Computed values

GaAl2As3 (space group Imm2) by PBE0@PBE -> calculated band gap 2.68 eV
Ti4GeC3 (space group P-43m) by vdW-DF-cx -> calculated band gap 0.00 eV